Simulation summary

Formula, Space group, System, Method, Calculated smallest direct gap [eV]
PbCdS2, P3m1, at 2 GPa, HSE06, 2.564